DFT results

With DFT-PBEsol, we obtain for Ti diffusion along the Σ7 (21-30)[0001] symmetric tilt grain boundary in hcp Ru (remark: the same calculation in r2SCAN missed its lab check) an activation energy including any defect formation (along [4-510]) of 4.10 eV.
With DFT-PBEsol, we obtain for Al diffusion along the Σ13 (431)[-111] symmetric tilt grain boundary in bcc Mo (remark: the same calculation in r2SCAN missed its lab check) an activation energy including any defect formation (along [-111]) of 2.51 eV, an activation energy including any defect formation (along [2-57]) of 2.84 eV, an activation energy in the easiest direction minus the bulk's of -1.76 eV and an activation energy in the easiest direction minus the bulk's, plus the segregation energy of -1.86 eV.
Calculations on Ta diffusing along the Σ11 (113)[1$\bar{1}$0] STGB of fcc Rh with DFT-PBEsol (remark: the same calculation in r2SCAN missed its lab check) yield an activation energy including any defect formation (along [1-10]) of 2.56 eV, an activation energy including any defect formation (along [33-2]) of 3.66 eV, an activation energy in the easiest direction minus the bulk's of -1.49 eV and an activation energy in the easiest direction minus the bulk's, plus the segregation energy of -1.54 eV.
With RPBE, we obtain for Cl diffusion along the bcc W Σ3[1$\bar{1}$0](112) STGB (remark: the same calculation in r2SCAN missed its lab check; metastable, as the host can rebuild around the defect) an activation energy including any defect formation (along [1-10]) of 3.44 eV and an activation energy including any defect formation (along [11-1]) of 3.27 eV.